DFT results

a-InGaZnO (In:Ga:Zn = 5:1:6), O atom (bonded to 1 In and 3 Zn at 2.00 to 2.11 Å), no defects, quench #2; LAK on r²SCAN geometries (remark: such values missed their lab check; a learned potential made the glass); NQCC C_Q for ¹⁷O: -3.19 MHz
an extra C atom in amorphous Ta2N, mean over cells, no tunneling; RPBE + harmonic transition-state theory on rescaled r²SCAN geometries and vibrations (remark: not checked against measurements; an unconverged hop may be higher; for H in metallic glasses such barriers are mostly above the measured ones; a learned potential made the glass; may be off by several orders of magnitude); base-10 logarithm of the diffusivity in m²/s at 25 °C: -47.4; base-10 logarithm of the diffusivity in m²/s at 100 °C: -39.2; base-10 logarithm of the diffusivity in m²/s at 400 °C: -24.7
BuNH2 adsorbed on amorphous SiO2 with 4.1 OH per nm², undissociated, 0.69 molecules/nm²; r²SCAN+rVV10 (remark: one small patch, and a learned potential made the glass; the surface is metastable, as it has a lower form); min. d(H···N), H-bond with surface O-H as the donor: 1.42 Å; largest C-N bond length change, adsorbed minus free molecule: 0.019 Å
cleavage of the Si-O bond in the hydrogen silsesquioxane model cluster SiH2(OSiH3)-OSiH3 by aqueous H3PO4, microsolvated by 3 extra waters, 1 mol/L etchant, associative route; ωB97M-V/SMD//B3LYP-D4 (remark: this method missed its lab check; the change with temperature is unreliable); ΔG‡(80 °C, largest rise from reactants or any earlier minimum): 81.0 kJ mol⁻¹; lg(k/s⁻¹) per bond from Eyring theory at 80 °C and c(etchant) = 1 mol/L: 0.9; ΔG‡(160 °C, largest rise from reactants or any earlier minimum): 98.1 kJ mol⁻¹; lg(k/s⁻¹) per bond from Eyring theory at 160 °C and c(etchant) = 1 mol/L: 1.1
reaction BF2I(g) + e⁻ → BFI⁺(g) + F(g) + 2e⁻; ωB97M-V//ωB97X-D3(BJ) (remark: not checked against measurements); reaction threshold energy from thermochemistry at 0 K: 14.49 eV
hexagonal SiC (4H, P6₃mc) with 1.3×10²¹ Al atoms/cm³ occupying 2.78% of the Si positions, neutral dopant in a periodic supercell, hexagonal site with 4 C neighbors, undoped r2SCAN lattice parameters, 3m site symmetry, without SOC; LAK on r²SCAN geometries (remark: not checked against measurements; another form is close in energy, and other methods may prefer it); host-core-aligned shift of the valence band maximum (VBM) with doping: 0.110 eV; remaining spectral weight at the top of the valence band: 89 %; fraction of the valence band edge state on aluminum: 2.6 %; EC(doped) − EC(undoped) with the host cores aligned: 0.067 eV; conduction-band-edge spectral weight after doping: 99 %; proportion of the CBM wavefunction residing on Al: 0.8 %
clean Mo(100) surface after uptake of 10.1 F atoms/nm², removal of one surface atom as MoF6(g), 0.79 nm^2 surface supercell; rev-vdW-DF2//r²SCAN+rVV10 (remark: not checked against measurements; an upper bound; r2SCAN+rVV10's magnetism here may be an artefact); removal energy at the easiest site found, with any ligands taken from the surface: 8.24 eV
amorphous-phase InGaZnO4, Ga atom (bonded to 4 O; 2.50 Å from the defect) at interstitial H (charge -1; as a hydroxyl; nearest metals Ga at 2.5 Å, In at 2.7 Å, In at 2.9 Å, In at 2.9 Å and Zn at 3.0 Å); HSE06 on r²SCAN geometries (remark: such values missed their lab check; a learned potential made the glass; it may ionize in a larger cell; metals trap two of the electrons, and in HSE06 such forms are almost never as stable as charge +1; includes a lasting rearrangement of the glass); C_Q (e²qQ/h) of ⁷¹Ga: -23.9 MHz
bare Cu(111), intact adsorbed HfCl4, coverage 1.14 per nm²; r²SCAN on r²SCAN+rVV10 geometries; Φ_(surface+adsorbate): 5.21 eV
the gas-phase dissociative ionization e⁻ + TiF2Cl → TiF2⁺ + Cl + 2 e⁻; ωB97M-V//ωB97X-D3(BJ) (remark: not checked against measurements); reaction threshold energy from thermochemistry at 0 K: 12.60 eV
LuAl3 in Pm-3m, #221, randomly distributed Lu_Al substitutional defects, 5.8 defects per 100 lattice sites, i.e. 8% of the Al sublattice, static lattice, directionally averaged; PBEsol + Kubo-Greenwood (remark: not checked against measurements); ρ_res: 70.9 μΩ·cm; specific residual resistivity of the defects ρ0/c: 12 μΩ cm per % of sites
Ag5Ba in P6/mmm, #191; r²SCAN + spin-orbit coupling + Boltzmann transport (remark: the same calculation in r2SCAN missed its lab check); electron-phonon resistivity at 295 K along [100]: 39.9 μΩ·cm; c-axis phonon-limited resistivity at 295 K: 12.9 μΩ·cm; ρph,avg at 295 K (average over directions): 23.5 μΩ·cm
V–Lu pair (neutral atoms, isolated), lowest electronic state found, relative to the separated-atom limit; scalar-relativistic ωB97M-V (remark: not checked against measurements); interatomic potential at 0.3 Å: 9124.5 eV; interatomic potential at 0.35 Å: 6067.0 eV; interatomic potential at 0.4 Å: 4123.2 eV; interatomic potential at 0.45 Å: 2856.5 eV; interatomic potential at 0.5 Å: 2030.7 eV; interatomic potential at 0.6 Å: 1096.6 eV
gas-phase reaction Al(CH3)ClI → AlI + CH3Cl; optB88-vdW//PBE0-D3(BJ) (remark: not checked against measurements); ΔrH(298 K): 269.9 kJ mol⁻¹
gas-phase dissociation Ru(chd)(CO)2⁻ → Ru(CO)2⁻ + chd, chd: 1,3-cyclohexadiene; ωB97M-V//ωB97X-D3(BJ) (remark: not checked against measurements); reaction energy for dissociation at 0 K: 2.64 eV
the reaction N2* → 2 N* on Ru(0001) precovered with 9.8 NH per nm², 1.02 nm² cell; harmonic transition-state theory on r²SCAN+rVV10//rev-vdW-DF2 (remark: the same calculation in rev-vdW-DF2 missed its lab check on clean surfaces' barriers; the barrier may be too high, as the path starts above the reactants' lowest state; the layer rearranges into a higher form than its reference, and a lower one may exist); log10 of the site-normalized backward rate constant in s⁻¹ at unit coverages, 300 °C: -5.6; decadic logarithm of the reactive sticking coefficient at 300 °C in the absence of blocking by the layer: -20.9
RuSi in Pm-3m, #221, randomly distributed Ru_Si substitutional defects, 6.1 defects per 100 lattice sites, i.e. 12% of the Si sublattice, static lattice, directionally averaged; LDA + Kubo-Greenwood on PBEsol geometries (remark: not checked against measurements); ρ_res: 154 μΩ·cm; specific residual resistivity of the defects ρ0/c: 25 μΩ cm per % of sites
a-InGaZnO (In:Ga:Zn = 2:1:1), O atom (bonded to 2 In and 1 Ga at 1.84 to 2.12 Å), no defects, quench #7; LAK on r²SCAN geometries (remark: such values missed their lab check; a learned potential made the glass); NQCC C_Q for ¹⁷O: 4.95 MHz
the gas-phase dissociation Ga(allyl)2⁻ → Ga(allyl)⁻ (rearranged) + allyl; ωB97M-V//ωB97X-D3(BJ) (remark: not checked against measurements); reaction energy for dissociation at 0 K: 2.22 eV
cation-terminated In0.5Ga0.5As(001)/Al2O3 heterostructure, O atom (bonded to 3 Al at 1.76 to 1.95 Å; 2.6 Å from the defect's centre; 5.6 Å into the amorphous Al2O3 from the interface) at an O vacancy (charge 0; 4.5 Å into the amorphous Al2O3 from the interface) in a stack; PBEsol ΔSCF on HSE06 geometries (remark: atoms' shifts narrowly missed their lab check; one small model of the interface; the alloy is an ordered stand-in); O 1s chemical shift from the average binding energy in the bulk-like region of the amorphous Al2O3 in the absence of the defect: -0.84 eV; initial-state component of the O 1s binding-energy shift, referenced to the average peak position inside the pristine a-Al2O3: -0.25 eV; final-state term in ΔEB(O 1s), taking the interior mean of the defect-free amorphous Al2O3 as zero: -0.59 eV
phosphosilicate glass with one P to eight Si (modelled as Si32P4O74), reaction P-O + HCl → P-Cl + H-O of one molecule with one P-O bond, at one 1.6 Å bond picked for a low transition state, with the attacked P bonded to 4 O, and the leaving O to 2 P at an angle of 133° to the bond, before the molecule comes; r²SCAN+rVV10 (remark: the glass is a bond-switching model); partial charge of the attacked phosphorus from Bader analysis: 3.76 e; AIM charge on the departing oxygen atom: -1.57 e
O vacancy with added N near the amorphous SiO2/amorphous InGaZnO4 interface, in the amorphous InGaZnO4, 1.3 Å away from interface 1; DFT-r2SCAN (remark: one site in one model; a lower structure may be missing; not checked against measurements); Eb(N) at EF = midgap of a-InGaZnO4 (vs. free N atom, Eb > 0 means bound): 1.77 eV; N binding energy with EF at the conduction band edge of a-InGaZnO4 (free-atom reference, positive = bound): 3.47 eV
the reaction N2* → 2 N* on Rh(111) precovered with 4.0 NH per nm², 1.01 nm² cell; rev-vdW-DF2 (remark: not checked against measurements); ΔE_rxn (species adsorbed separately): -0.18 eV
gas-phase dissociative ionization e⁻ + Al(CH2SiMe3)Cl2 → AlCl2 + CH2SiMe3⁺ (rearranged) + 2 e⁻; ωB97M-V//ωB97X-D3(BJ) (remark: not checked against measurements); reaction threshold energy from thermochemistry at 0 K: 10.10 eV